Simulation summary

crystal & symmetry & system & functional & remark & result \\
\hline
amorphous SiO$_2$ (densified) & - & reaction Si-O + H2 → Si-H + H-O of one molecule with one Si-O bond, for one representative 1.63 Å Si–O bond, attacked Si coordinated by 4 O, leaving O by 2 Si, Si–O–Si angle 131° & r2SCAN on r2SCAN+rVV10 geometries & not checked against measurements; the glass is a bond-switching model & energy of the molecule beside the bond before it reacts (relative to the free gas and the empty glass) 0.07 eV \\
Rh(MeCp)(chd) adsorbed on Rh(111) precovered with 5.7 NH per nm² & - & 1.57 nm² cell, chd: 1,3-cyclohexadiene & rev-vdW-DF2 & this method missed its lab check on clean surfaces & adsorption energy (negative if bound) -0.84 eV \\
the reactant complex of the gas-phase protolysis RuCl4 + (CH3)2NNH2 → Ru(CH3N(CH3)NH)Cl3 + HCl & - & singlet & ωB97X-D3(BJ) & - & H-Cl distance (bond that the reaction forms) 2.54 Å; H-Cl Mayer bond order (bond that the reaction forms) 0.04 \\
NHNH(a) → 2 NH(a) over Ir(100) & - & - & r2SCAN+rVV10//rev-vdW-DF2 & the same calculation in rev-vdW-DF2 missed its lab check & activation barrier from the adsorbed reactant 0.62 eV; energy of the transition state relative to the gas-phase reactant -2.99 eV \\
cubic elemental silicon & Fd$\bar{3}$m, No. 227 & Te substituting for Si at an undissociated screw dislocation, Burgers vector 1/2⟨110⟩, line along ⟨110⟩, core structure: glide set, reconstructed with a double period, one defect per 15.4 Å of line & HSE06 on r2SCAN geometries & the same calculation in r2SCAN missed its lab check & binding energy to the dislocation (positive if they attract, Fermi level at mid-gap, charge +1 at the core and +2 in the bulk) 0.79 eV; binding energy to the dislocation (positive if they attract, charge +2) 0.44 eV; binding energy to the dislocation (positive if they attract, charge +1) 0.98 eV; binding energy to the dislocation (positive if they attract, charge 0) 1.36 eV \\
clean (0001) surface of ruthenium & - & band of the torsion of CH3 bonded to N (the higher in wavenumber of 2 such; 6 modes per cell) at the reacting site after the step Ta(NMe2)5 → Ta(NMe2)4* + NMe2*, 1.0 nm² supercell & r2SCAN+rVV10 & the product may have lower forms & share of the named motion in the band 77 % \\
unsupported (100) slab of rutile GeO$_2$ (space group P42/mnm) containing 6 cation layers & - & 2×2 lateral supercell (A = 51 Å²), top and bottom surfaces each carrying 3 H$_2$O & r2SCAN on r2SCAN+rVV10 geometries & not checked against measurements & energy relative to the bulk rutile (P42/mnm) phase and free H2O at 0 K 29.4 meV per cation \\
homogeneous gas-phase protolytic reaction between RuOF$_4$ and HI producing RuOF$_3$I and HF & - & - & transition-state theory with Eckart tunneling on PW6B95-D3(BJ)//ωB97X-D3(BJ) & the same calculation in ωB97M-V missed its lab check on rates; part of the path wasn't followed, so the barrier may be higher & log10 of the rate constant in cm³ molecule⁻¹ s⁻¹ (100 °C, high-pressure limit) -18.9; log10 of the rate constant in cm³ molecule⁻¹ s⁻¹ (200 °C, high-pressure limit) -17.6; log10 of the rate constant in cm³ molecule⁻¹ s⁻¹ (300 °C, high-pressure limit) -16.7; log10 of the rate constant in cm³ molecule⁻¹ s⁻¹ (400 °C, high-pressure limit) -16.1 \\
ligand substitution in aqueous medium ([Zr(OH)$_4$(H$_2$O)$_2$] + C$_5$H$_9$NO$_4$ ⇄ [Zr(C$_5$H$_8$NO$_4$)(OH)$_3$(H$_2$O)] + 2 H$_2$O) & - & ligand, in any protonation state: L-glutamate & r2SCAN-D4/SMD//B3LYP-D4 with no outer waters & not checked against measurements, and ωB97M-V/SMD's mean absolute error on binding constants is 9.3 log units & log10 of the equilibrium constant at 25 °C 8.9 \\
[Ge(C$_6$H$_4$NO$_2$)(OH)$_4$]⁻ anion in water & - & octahedral, singlet, ligand bound by 1 carboxyl O and 1 ring N; ligand, in any protonation state: picolinate & B3LYP-D4/C-PCM with 12 explicit outer waters & - & mean bond length from Ge to the ligand's carboxyl O 1.977 Å; mean bond length from Ge to the ligand's ring N 2.113 Å; mean bond length from Ge to hydroxide 1.875 Å; number of hydrogen bonds donated to the outer waters 4; number of hydrogen bonds accepted from the outer waters 8 \\
β-gallia & C2/m, No. 12 & Ce dopant on a Ga site, octahedral Ga site, +1 charge state, free-carrier scattering neglected, defect concentration 1×10²⁰ cm⁻³ & r2SCAN + T-matrix and Boltzmann transport & this method missed its lab check on dopants that give free carriers; the defect's scattering is probably a little low & mean phonon-defect scattering rate (1.5 THz) 38 ns⁻¹; mean phonon-defect scattering rate (2 THz) 82 ns⁻¹; mean phonon-defect scattering rate (3 THz) 110 ns⁻¹; mean phonon-defect scattering rate (4 THz) 85 ns⁻¹; mean phonon-defect scattering rate (6 THz) 83 ns⁻¹ \\
capacitor at V = 0 (film: wurtzite ZnO (0001), both electrodes: VN (111) with N termination) & - & 8 cation monolayers, single-domain state, abrupt contacts to rs-VN strained onto the film & LDA on r2SCAN+rVV10 geometries & the same calculation in HSE06 missed its lab check; an electrode reconstructed; a band edge is near the Fermi level in r2SCAN+rVV10, so carriers may spill into the film & electron barrier (interface that the polarization points away from) 0.70 eV; electron barrier (interface that the polarization points toward) 0.00 eV; hole barrier (interface that the polarization points away from) 0.06 eV; hole barrier (interface that the polarization points toward) 0.76 eV \\